Q: What does HSE06-D3(BJ)//r2SCAN+rVV10 give for an inhibitor layer of (3-aminopropyl)triethoxysilane (bound by APTES + H* → SiC7H18NO2* + C2H6O) on amorphous Al₂O₃ surface with an OH density of 7.2 nm⁻² (1.11 nm² surface unit cell) (remark: r2SCAN+rVV10 missed its lab check on layers' densities and losses; one more molecule would fit; one patch of a glass that a learned potential made; the slab has a lower form)?
A: The reaction energy per additional molecule on increasing the coverage from 0 to 0.9 nm⁻² is -2.26 eV.

Q: What does HSE06-D3(BJ)//r2SCAN+rVV10 give for the reaction O-H* + HfCp(NMe2)3 → O-Hf(C5H5)(NMe2)2* + HNMe2 (HfCp(NMe2)3 = (cyclopentadienyl)tris(dimethylamido)hafnium) at a full inhibitor layer of 1,2,4-triazole (bound by triazole + OH* → C2H2N3* + H2O; 4.2 per nm²), less one molecule per cell, on amorphous HfO₂ surface with an OH density of 6.7 nm⁻² (1.19 nm² surface unit cell) (remark: not checked against measurements; a surface atom is drawn up, over an unknown barrier; one patch of a glass that a learned potential made)?
A: The E(adsorbed products) − E(separated reactants) is -1.15 eV and the overall reaction energy, separated reactants to separated products is -0.78 eV.

Q: What does transition-state theory on r2SCAN+rVV10 give for the reaction [C4H12NSi]* + Ru(tmm)(CO)3 → [C4H12NSi]Ru(tmm)(CO)2* + CO (Ru(tmm)(CO)3 = tricarbonyl(trimethylenemethane)ruthenium) at a full inhibitor layer of bis(dimethylamino)dimethylsilane (bound by SiMe2(NMe2)2 + H* → SiC4H12N* + C2H7N; 2.0 per nm²) on native oxide of molybdenum, modeled as amorphous MoO₃ with 4.1 OH per nm² (1.46 nm² supercell, gas pressure 10 Pa) (remark: not checked against measurements; an unconfirmed saddle; one patch of a glass that a learned potential made; with estimated vibrations)?
A: The Arrhenius activation energy of the surface reaction starting from the adsorbed state at 250 °C is 1.77 eV, the log10 of the prefactor of the reaction from the adsorbed state in s⁻¹ at 250 °C is 13.2, the log10 k_fwd (k_fwd in s⁻¹, adsorbed reactant) at 250 °C is -3.9, the log10 of the rate constant of the reverse reaction in s⁻¹ at 250 °C is 3.9 and the log10 of the reactive sticking probability at 250 °C is -17.1.

Task: estimate the r2SCAN+rVV10 result for the reaction N-H* + Ru(EtCp)2 → N-Ru(EtCp)* + EtCpH (Ru(EtCp)2 = bis(ethylcyclopentadienyl)ruthenium) on amorphous Si₃N₄ with 4.3 × 10¹⁴ F/cm² and 4.3 × 10¹⁴ NH/cm² (1.16 nm² surface unit cell) (remark: not checked against measurements; its edge-sharing tetrahedra may be unusually reactive; one patch of a glass that a learned potential made; the slab has a lower form).
Answer: E(adsorbed products) − E(separated reactants) 0.62 eV, overall reaction energy, separated reactants to separated products 2.42 eV and product desorption energy 1.80 eV

Task: estimate the optB88-vdW//r2SCAN+rVV10 result for the reaction [C4H9S]* + RuCpEt(CO)2 → [C4H9S]Ru(C5H5)Et(CO)* + CO (RuCpEt(CO)2 = dicarbonyl(cyclopentadienyl)(ethyl)ruthenium) at a full inhibitor layer of butanethiol (bound by BuSH → C4H9S* + ½ H2; 5.6 per nm²), less one molecule per cell, on pristine (100) surface of TiN (1.78 nm² surface unit cell) (remark: not checked against measurements; a higher saddle may lie on the way; from a constrained structure, not a true saddle; the reference layer relaxed to a lower form).
Answer: apparent activation energy relative to the separated reactants 2.65 eV

Task: estimate the transition-state theory on r2SCAN+rVV10 result for tris(acetylacetonato)ruthenium adsorbed on a full inhibitor layer of butanethiol (bound by BuSH → C4H9S* + ½ H2; 5.7 per nm²) on Ru (0001), bare (1.57 nm² supercell, gas pressure 10 Pa) (remark: not checked against measurements; with estimated vibrations).
Answer: log10 of the equilibrium fractional coverage of the molecular (non-dissociated) precursor state at 250 °C, ignoring its reactions -9.2

Q: What does transition-state theory on r2SCAN+rVV10 give for the reaction HfCp(NMe2)3 → Hf(C5H5)(NMe2)2* + NMe2* (opening one of the surface's Si-O bonds; HfCp(NMe2)3 = (cyclopentadienyl)tris(dimethylamido)hafnium) on α-cristobalite SiO2(101) with 4.9 Si-H per nm² (1.63 nm² cell, gas at 10 Pa) (remark: this method missed its lab check on sticking probabilities; a lower path may exist; with estimated vibrations)?
A: The log10 of the prefactor of the reaction from the adsorbed state in s⁻¹ at 250 °C is 10.6 and the log10 k_fwd (k_fwd in s⁻¹, adsorbed reactant) at 250 °C is -16.0.

Q: What does transition-state theory on optB88-vdW//r2SCAN+rVV10 give for H2 adsorbed on a full inhibitor layer of pyridine (bound by pyridine → C5H4N* + ½ H2; 4.6 per nm²) on Mo (110), bare (1.54 nm² supercell, gas pressure 10 Pa) (remark: r2SCAN+rVV10 missed its lab check on layers' densities and losses)?
A: The log10 of the equilibrium fractional coverage of the molecular (non-dissociated) precursor state at 250 °C, ignoring its reactions is -7.4.